Calculated properties

In4GeO3 [#139] was studied in MACE-MPA-0 (machine-learned potential), where its lowest zone-centre optic mode frequency (negative when imaginary) equals -202.4 1/cm.

Within DFT (PBEsol), PtCo3Al [#44] is found to have a lowest zone-centre optic mode frequency (negative when imaginary) of 109.2 1/cm.